At the HSE level, the P-Mg pair (P_C–Mg_Si) in 4H-carborundum [P63mc, hexagonal] (4H polytype, charge +1, spin 1, on the quasi-cubic site of C and the quasi-cubic site of Si, about Cs symmetry, nucleus: Si with 4 C at 1.85 to 1.88 Å, 1.85 Å from the atom with the most spin, mean of 2 alike, the lower in isotropic coupling's size of 2 such) (remark: the isotropic part lacks core polarization) shows an isotropic ²⁹Si hyperfine coupling a of 14.7 MHz and an axial ²⁹Si hyperfine coupling b (A∥ = a + 2b) of -0.17 MHz.
At the DD-PBE0 on HSE06 geometries level, Se on Si's site next to interstitial F in diamond cubic Si [Fd-3m] (charge 0, spin 1/2, about Cs symmetry, nucleus: Si with 4 Si at 2.36 to 2.37 Å, 5.83 Å from the atom with the most spin, mean of 6 alike) (remark: probably depends on the cell's size; sensitive to the k-mesh; the isotropic part lacks core polarization) shows an isotropic ²⁹Si hyperfine coupling a of -19.4 MHz and an axial ²⁹Si hyperfine coupling b (A∥ = a + 2b) of -0.25 MHz.
According to DD-PBE0 on HSE06 geometries, a Bi atom occupying a Si lattice site (Bi_Si) in β-trisilicon tetranitride (charge -2, spin 1/2, about Cs symmetry, nucleus: Si with 4 N at 1.67 to 1.78 Å, 3.46 Å from the atom with the most spin, mean of 2 alike) (remark: the isotropic part lacks core polarization) has an isotropic ²⁹Si hyperfine coupling a of 1.72 MHz and an axial ²⁹Si hyperfine coupling b (A∥ = a + 2b) of -1.19 MHz.
According to DD-PBE0 on HSE06 geometries, the Ti-B pair (Ti_Hf–B_Si) in hafnon (hafnium orthosilicate) (charge 0, spin 1/2, about Cs symmetry, nucleus: Si with 4 O at 1.62 to 1.64 Å, 3.14 Å from the atom with the most spin) (remark: a lower, rearranged state exists; the isotropic part lacks core polarization) has an isotropic ²⁹Si hyperfine coupling a of 1.39 MHz and an axial ²⁹Si hyperfine coupling b (A∥ = a + 2b) of -0.41 MHz.